Calculated properties

compound, symmetry, theory, σ_abs/V for a small spherical nanoparticle in water at λ = 400–700 nm [μm²/μm³], σ_abs/V for a small spherical nanoparticle in water at λ = 700–1350 nm [μm²/μm³]
Ca2MgAg3Zn4, P-4m2, r2SCAN, 27, 2.2